Simulation summary

When W in an interstitial position in 4H-CSi in P6₃mc (4H structure, charge-neutral defects, mean over crystallographic directions) is calculated with r²SCAN + T-matrix and Boltzmann transport (remark: this method missed its lab check; rough, as it's largely extrapolated to long waves), the lattice thermal conductivity at 300 K (1e21 defects/cm³) is 30.5 W/(m K).

When Na replacing Ga in GaInO₄Zn in R3m (ordered approximant, 1e20 defects/cc, each with charge -2, excl. free-carrier scattering, directional avg.) is calculated with r²SCAN + T-matrix and Boltzmann transport (remark: this method missed its lab check on dopants that give free carriers; the defect's scattering is probably a little low; the real, disordered material conducts heat much less well), the lattice thermal conductivity at 300 K (with only the defect's force-constant change) is 20.5 W/(m K).

When H in an interstitial position in monoclinic Ga₂O₃ (+1 charge state, 1 × 10²⁰ defects per cm³, excluding scattering by free carriers, isotropic average) is calculated with r²SCAN + T-matrix and Boltzmann transport (remark: this method missed its lab check on dopants that give free carriers; the defect's scattering is probably a little low), the lattice thermal conductivity at 300 K (with only the defect's force-constant change, as if it had no mass) is 17.5 W/(m K).